Calculated properties

[DD-PBE0 on HSE06 geometries] monoclinic InGaZnO₄ (indium gallium zinc oxide) (space group No. 10), complex of a vacant In site and substitutional N on the O site, Ga/Zn row ordering, q = 0, S = 1, In site (6 O neighbors, mean distance 2.19 Å) and O site (1 Ga + 3 In neighbors, mean distance 2.15 Å), near-C1 symmetry: N↑ − N↓ summed over all Ga atoms = 0.00 electrons, N↑ − N↓ summed over all In atoms = 0.08 electrons, N↑ − N↓ summed over all N atoms = 0.86 electrons, N↑ − N↓ summed over all O atoms = 1.00 electrons, N↑ − N↓ summed over all Zn atoms = 0.05 electrons
[ωB97X-D3(BJ)] an intermediate of the gas-phase ligand exchange Al(N(CH3)2)3 + AlH3 → AlH(N(CH3)2)2 + AlH2(N(CH3)2), singlet, with both the old and the new bonds: d(Al–N) for the bond broken by the reaction = 1.96 Å, MBO(Al–N) for the bond broken during the reaction = 0.65, d(Al–H) for the bond broken by the reaction = 1.73 Å, MBO(Al–H) for the bond broken during the reaction = 0.50, distance between the Al and H atoms that become bonded in the reaction = 1.75 Å, Mayer bond order of the new Al–H bond made by the reaction = 0.46
[r2SCAN+rVV10] zinc blende AlN, fully relaxed cell: effective number of nearest neighbors of Al = 4.0, average length of bonds to Al = 1.890 Å, effective number of nearest neighbors of N = 4.0, average length of bonds to N = 1.890 Å
[PBEsol on r2SCAN+rVV10 geometries] a free-standing (-111) film of 2 cation layers cut from monoclinic (P21/c) ZrO2, with 4 H2O taken up on each face per 44 Å² cell (remark: the same calculation in r2SCAN+rVV10 missed its lab check): surface formation energy (mean of both faces, relative to the crystal and free H2O at 0 K) = -0.49 J m⁻², E_ads per H₂O on the clean slab (negative if exothermic) = -1.072 eV